With r2SCAN, we obtain for rhombohedral K8Na3Tl13 (R-3m) (remark: doubtful: the average over energy may be far from the value at the Fermi level itself, and can even change the other way) a mean density of states in a window of roughly ±0.4 eV centred on E_F of 0.434 states/eV per atom. With r2SCAN, we obtain for monoclinic CaNb11Au4 (Cc) (large pair separation) a d_min(Ca–Ca) of 4.911 Å. Calculations on hexagonal KBaBi(11-20) (P6_3/mmc) (12.1 Å slab) with r2SCAN yield a surface energy σ of 0.43 J/m2. With r2SCAN, we obtain for GaMgBi2 (P4/mmm) a V/N of 26.3 Å^3/atom. With optB88-vdW, we obtain for tetragonal SrFeB(100) (P4/nmm) (5.5 Å slab) a vacuum work function of 2.55 eV. With PET-OMat-S (machine-learned potential), we obtain for tetragonal Hf4GeSi (I422) (remark: without LO-TO splitting) a highest Γ-point phonon frequency of 319 cm⁻¹. With r²SCAN+D3(BJ), we obtain for the (100) surface of AgSn (I4/m) (10.6 Å film) a vacuum work function of 4.27 eV. With HISS, we obtain for tetragonal Pb3Sn2SeTe4(100) (I4/mmm) (8.9 Å slab) a calculated electronic band gap of 1.01 eV.